Calculated properties

Crystal & System & Method & Remark & Ar projectile depth at deepest penetration (from the topmost host atom, positive downward) [angstrom] \\
\hline
α-cristobalite SiO$_{2}$(101), 4.9 ≡Si–OH per nm² & one impact of a neutral 50 eV Ar atom, normal-incidence trajectory, lateral offset 0.60 Å from H (0.1 Å above top) and 1.31 Å from O (0.3 Å below top), T = 0 K & r2SCAN molecular dynamics & the slab is thin for this impact; one trajectory, not a mean & 4.97 \\